With rev-vdW-DF2, we obtain for solid Re(C9H18N)O3 (C9H18N has SMILES CC1(C)CCCC(C)(C)[N-]1) (Pnma molecular crystal, 4 f.u. per primitive cell) a ρ of 2.264 g/cm3, a length of the shortest crystallographic axis of 8.230 Å, a second-largest lattice constant of 10.218 Å, a largest lattice constant of 13.066 Å and a lowest optical phonon frequency at Γ of 14 cm-1.